Simulation summary

crystal; symmetry; theory; remark; formation energy referenced to the C2/m phases of CsLiMgO2 and RbLiMgO2 [meV per atom]
Mg2Li2RbCsO4; Cm; PBEsol+D3; doubtful: it includes the strain energy of another functional's geometry; 3.854